{"formula": "LuCoPO", "sg": "P4/nmm", "case": "(001)-plane biaxial strain: -1.5%", "xc": "HSE06 hybrid DFT", "magnetic moment [μB/atom]": 0.16}